Simulation summary

- CoPt<sub>6</sub>Sn (P4/mmm, no. 123), neutral missing Pt atom (v<sub>Pt</sub>) (next to 2 Co, 8 Pt and 2 Sn), calculated in a cell of 32 atoms: PBEsol near-Fermi-level density of states (DOS, window half-width ≈ 0.4 eV) 0.993 states/eV per atom, electron spin polarization in an energy window around E<sub>F</sub> -1.47 %, largest local spin magnetic moment μ<sub>spin</sub> 2.204 μB
- Fe<sub>2</sub>Pt (I4<sub>1</sub>/amd, no. 141): EV93 near-Fermi-level density of states (DOS, window half-width ≈ 0.4 eV) 0.877 states/eV per atom, electron spin polarization in an energy window around E<sub>F</sub> -55.41 %, largest local spin magnetic moment μ<sub>spin</sub> 2.834 μB
- NbRh (P4/mmm), Pt substituting for Rh, 1 in 16: PBEsol near-Fermi-level density of states (DOS, window half-width ≈ 0.4 eV) 0.843 states/eV per atom
- WMoRh2 (Pmm2), neutral W-on-Rh antisite (site 2 of 2), 32-atom cell: WC near-Fermi-level density of states (DOS, window half-width ≈ 0.4 eV) 0.814 states/eV per atom
- RuSn<sub>3</sub>Y (I4mm, no. 107), Ta substituting for Y (Ta<sub>Y</sub>), sublattice concentration 1/5: r2SCAN near-Fermi-level density of states (DOS, window half-width ≈ 0.4 eV) 0.445 states/eV per atom
- CsCl-type CoSi (Pm-3m), Nb substituting for Co, 25% Nb: WC near-Fermi-level density of states (DOS, window half-width ≈ 0.4 eV) 0.589 states/eV per atom
- In<sub>14</sub>Ni<sub>3</sub>Pd<sub>3</sub> (R3m, no. 160), Co substituting for Ni (Co<sub>Ni</sub>), sublattice concentration 1/6: r2SCAN+rVV10 near-Fermi-level density of states (DOS, window half-width ≈ 0.4 eV) 0.296 states/eV per atom
- Cu<sub>2</sub>NiSi (I-4m2, no. 119), neutral missing Cu atom (v<sub>Cu</sub>) (site 2 of 2), calculated in a cell of 32 atoms: HSE06 near-Fermi-level density of states (DOS, window half-width ≈ 0.4 eV) 0.309 states/eV per atom
- AgCu<sub>6</sub>Ge (Amm2, no. 38): PBEsol near-Fermi-level density of states (DOS, window half-width ≈ 0.4 eV) 0.284 states/eV per atom
- K2BF6 (Cm): PBEsol near-Fermi-level density of states (DOS, window half-width ≈ 0.4 eV) 0.282 states/eV per atom
- C<sub>6</sub>HfNb<sub>3</sub>Ta<sub>2</sub> (P3m1, no. 156): HSE06 near-Fermi-level density of states (DOS, window half-width ≈ 0.4 eV) 0.273 states/eV per atom
- SrNiGe2 (P2/m), neutral Ge vacancy (site 3 of 3), 32-atom cell: r2SCAN+rVV10 near-Fermi-level density of states (DOS, window half-width ≈ 0.4 eV) 0.491 states/eV per atom
- In<sub>2</sub>Pd<sub>5</sub>Sc (I4/mmm, no. 139), neutral In on the Sc site (In<sub>Sc</sub>), calculated in a cell of 32 atoms: r2SCAN near-Fermi-level density of states (DOS, window half-width ≈ 0.4 eV) 0.319 states/eV per atom
- Ag<sub>3</sub>AsSe<sub>4</sub> (P-43m, no. 215): MS-PBEl near-Fermi-level density of states (DOS, window half-width ≈ 0.4 eV) 0.393 states/eV per atom
- Co<sub>7</sub>Ge<sub>6</sub>Zr<sub>4</sub> (Im-3m, no. 229), Pb substituting for Ge (Pb<sub>Ge</sub>), sublattice concentration 1/12: optB86b-vdW near-Fermi-level density of states (DOS, window half-width ≈ 0.4 eV) 0.595 states/eV per atom
- ScMn3S4 (Pm-3m): HSE06 (remark: not the ground state) near-Fermi-level density of states (DOS, window half-width ≈ 0.4 eV) 0.141 states/eV per atom, electron spin polarization in an energy window around E<sub>F</sub> -91.53 %, largest local spin magnetic moment μ<sub>spin</sub> 4.475 μB
- Rh (Fm-3m, no. 225): LDA near-Fermi-level density of states (DOS, window half-width ≈ 0.4 eV) 1.410 states/eV per atom
- Ba<sub>2</sub>MgO<sub>6</sub>Ru (Fm-3m, no. 225): r2SCAN-L (remark: not the ground state) near-Fermi-level density of states (DOS, window half-width ≈ 0.4 eV) 0.351 states/eV per atom, electron spin polarization in an energy window around E<sub>F</sub> 86.95 %, largest local spin magnetic moment μ<sub>spin</sub> 1.274 μB
- Ge<sub>3</sub>Zr<sub>5</sub> (P6<sub>3</sub>/mcm, no. 193): PBEsol near-Fermi-level density of states (DOS, window half-width ≈ 0.4 eV) 0.539 states/eV per atom
- TiMoSe4, sheet: HSEsol near-Fermi-level density of states (DOS, window half-width ≈ 0.4 eV) 0.379 states/eV per atom
- Ba<sub>2</sub>GaPd<sub>4</sub>Sb<sub>3</sub> (P-4m2, no. 115), neutral missing Sb atom (v<sub>Sb</sub>) (4-fold site), calculated in a cell of 30 atoms: PBEsol near-Fermi-level density of states (DOS, window half-width ≈ 0.4 eV) 0.579 states/eV per atom
- AuInLaZn<sub>2</sub> (I-4m2, no. 119), Mg substituting for In (Mg<sub>In</sub>), sublattice concentration 1/5: BEEF-vdW near-Fermi-level density of states (DOS, window half-width ≈ 0.4 eV) 0.683 states/eV per atom
- In<sub>6</sub>S<sub>2</sub>Se<sub>3</sub> (C2/m, no. 12), neutral S self-interstitial (S<sub>i</sub>), calculated in a cell of 33 atoms: PBEsol near-Fermi-level density of states (DOS, window half-width ≈ 0.4 eV) 0.289 states/eV per atom
- CrPd<sub>12</sub>Sn<sub>3</sub> (P4/mmm, no. 123): r2SCAN+rVV10 near-Fermi-level density of states (DOS, window half-width ≈ 0.4 eV) 0.635 states/eV per atom, electron spin polarization in an energy window around E<sub>F</sub> 30.37 %, largest local spin magnetic moment μ<sub>spin</sub> 3.490 μB